First-principles data

LDA predicts that a neutral vacancy on the Si sublattice in cubic ordered Sn0.125Si0.375Ge0.5 [P-43m] (32 atoms/cell) has a theoretical energy of the lowest unoccupied state relative to the highest occupied state of 0.000 eV. PBE+D3 predicts that Pb substituting for In in InGa2PAs2 [P3m1] (1 in 4) has a theoretical energy of the lowest unoccupied state relative to the highest occupied state of 0.000 eV. AM05 predicts that substitutional Fe on the Ga site (site 2 of 3) in monoclinic Ga5AlAs6 [P2] (substitution level 1/10) (remark: doubtful: the moment doesn't fit the electron count, so bands are partly filled on this k-mesh) has a theoretical energy of the lowest unoccupied state relative to the highest occupied state of 0.000 eV. WC predicts that neutral antisite Al on the Sb sublattice (site 1 of 4) in trigonal Al3AsSb2 [P3m1] (48 atoms/cell) has a theoretical energy of the lowest unoccupied state relative to the highest occupied state of 0.000 eV.